Calculations on the transition state in the aqueous cleavage of the Si-Cl bond of Si(SiH3)3-Cl (a cluster model of silicon after a halogen's etch) by HF (no further explicit waters, etchant at 1 mol/L, direct path with no adduct; at this point: Si-F forms, Si-Cl breaks and H transfer) with ωB97M-V/SMD//B3LYP-D4 yield a Si-Cl Wiberg bond order (bond to the leaving group) of 0.32, an intrinsic atomic orbital charge on the central Si of 0.33 e, an intrinsic atomic orbital charge on the leaving Cl of -0.53 e and a Si-F Wiberg bond order (forming bond) of 0.21.